Within PBE+D3(BJ), TaTi2SnSe8 (P2/m) (at a pressure of 2 GPa) (remark: doubtful) is found to have a density of states within about 0.4 eV of the Fermi level of 0.365 states/eV per atom.